DFT results

Compound & Space group & Method & Theoretical smallest direct gap [eV] \\
\hline
Ag$_{2}$Cl$_{3}$Na & I4/mmm & HSEsol & 4.333 \\